Computed values

1. orthorhombic Rb2Hg3Se4 in C222: r2SCAN+rVV10 density-of-states mass of the electrons 0.14 mₑ, electron mass in the lightest direction 0.10 mₑ, electron mass in the heaviest direction 0.19 mₑ, electrons' distance to the next band at their edge 1.25 eV, density-of-states mass of the holes 0.88 mₑ, hole mass in the lightest direction 0.16 mₑ
2. tetragonal PtThTe in P4/nmm: DFT-PBE formation energy -1.18 eV per atom